{"formula": "ilmenite-type LiNbO3", "sg": "R-3", "xc": "HSE", "ε(0)": 23.6, "expt.": "LiNbO3 (R3c): static permittivity = 28 (single crystal, 298 K, component along modulating field)"}